Simulation summary

LDA+U gives orthorhombic Zn3TaVO8 (Cmc21, orthorhombic) (remark: doubtful: it includes the strain energy of another functional's geometry) a mixing energy relative to Zn3V2O8 and Zn3Ta2O8 in the Cmce structure of 1.060 meV/atom.